Calculated properties

Q: What does r2SCAN give for WMoC in Pca2_1, No. 29 (uniaxial strain ε = +0.8% along [001])?
A: The lattice constant a is 6.065 Å, the lattice parameter b is 4.710 Å, the cell length c is 5.256 Å, the mass density is 12.91 g cm⁻³, the average nearest-neighbour interatomic distance is 2.106 Å and the shortest C–neighbor distance in the first coordination shell is 2.104 Å.

Q: What does r2SCAN give for TaV3B4 in Cm, No. 8 (Cm-type ordering)?
A: The lattice constant a is 6.224 Å, the lattice parameter b is 6.025 Å, the cell length c is 4.393 Å, the mass density is 8.127 g cm⁻³ and the average nearest-neighbour interatomic distance is 2.035 Å.